compound; space group; method; result
C14H14O3; P-1; r²SCAN+rVV10; "electron occupation of the 2p subshell per carbon atom 2.7; band center ε_2p − E_VBM of occupied C states -5.28 eV; electron occupation of the 1s subshell per hydrogen atom 0.6; band center ε_1s − E_VBM of occupied H states -5.83 eV; electron occupation of the 2p subshell per oxygen atom 4.6; band center ε_2p − E_VBM of occupied O states -5.11 eV"
Mg3Pd2Au2; C2/m; r2SCAN meta-GGA; "electron occupation of the 4d subshell per palladium atom 9.6; barycentre of the filled part of the Pd 4d band referenced to the Fermi energy -2.63 eV; electron occupation of the 5d subshell per gold atom 9.8; barycentre of the filled part of the Au 5d band referenced to the Fermi energy -5.03 eV"